Computed values

We ran r2SCAN on Ca2Pd5Cu5 [Pmmm] (remark: 36% if the elements aren't told apart) and found that its share of the equilibrium shape on its main form of face is 24 %.

When rhombohedral ZnRe4Ti5 [R-3m] is calculated with r2SCAN (remark: 41% if the elements aren't told apart), the share of the equilibrium shape on its main form of face is 25.9 %.

When monoclinic Hf5MgN6 [C2/m] is calculated with r2SCAN (remark: 96% if the elements aren't told apart), the share of the equilibrium shape on its main form of face is 66 %.

We ran r2SCAN on orthorhombic Ru2NbTa3 [Cmmm] (remark: 64% if the elements aren't told apart) and found that its share of the equilibrium shape on its main form of face is 39 %.

We ran r2SCAN+rVV10 on monoclinic ZrHf2O [Cc] (remark: 61% if the elements aren't told apart) and found that its share of the equilibrium shape on its main form of face is 21 %.

When InSiS3 [P1] is calculated with r2SCAN+rVV10 (remark: with most of the surface rearranged), the share of the equilibrium shape on its main form of face is 22 % and the flatness of the equilibrium shape is 1.17.

We ran r2SCAN on V6MnGa [P4/mmm] (remark: 44% if the elements aren't told apart) and found that its share of the equilibrium shape on its main form of face is 31 %.

When Pd6Pt3Cu [P21/m] is calculated with r2SCAN (remark: 71% if the elements aren't told apart), the share of the equilibrium shape on its main form of face is 36 %.

When orthorhombic ZrSc2N3 [Immm] is calculated with r2SCAN+rVV10 (remark: 100% if the elements aren't told apart), the share of the equilibrium shape on its main form of face is 67 %.

We ran r2SCAN on Zr8CO3 [C2/m] (remark: 48% if the elements aren't told apart) and found that its share of the equilibrium shape on its main form of face is 34 %.

When monoclinic CoFeSi2 [P21] is calculated with PBEsol (remark: 41% if the elements aren't told apart), the share of the equilibrium shape on its main form of face is 13 %.

When tetragonal Mo2Nb3Ta2 [I4/mmm] is calculated with r2SCAN (remark: 59% if the elements aren't told apart), the share of the equilibrium shape on its main form of face is 39 %.

We ran r2SCAN on La8SnBi5 [I-4] (remark: 29% if the elements aren't told apart) and found that its share of the equilibrium shape on its main form of face is 15 %.

We ran r2SCAN on orthorhombic Sc3Sb2Se [Immm] (remark: 100% if the elements aren't told apart) and found that its share of the equilibrium shape on its main form of face is 67 %.

When Fe4Co5 [I4/mmm] is calculated with r2SCAN+rVV10 (remark: 61% if the elements aren't told apart), the share of the equilibrium shape on its main form of face is 38 %.

We ran r2SCAN on rhombohedral Ga3Co4Ge [R3] (remark: 43% if the elements aren't told apart) and found that its share of the equilibrium shape on its main form of face is 24 %.